Simulation summary

- Ge<sub>2</sub>Si (P-3m1), -0.75% biaxial strain in the (0001) plane: Tersoff (force field) average volume per atom 21.5 Å³/atom
- SnPt<sub>2</sub>MgSr (I-4m2): DFT-PBEsol ρ(300 K) 13.6 micro-ohm cm
- LaYOs4 (F-43m): SevenNet-0 (machine-learned potential) formation energy from the elements -0.18 eV atom⁻¹
- ZnCu<sub>2</sub>I<sub>4</sub> (I-42m), +2% uniaxial strain along [100], other dimensions held: DFT-PBEsol static dielectric constant κ 7.2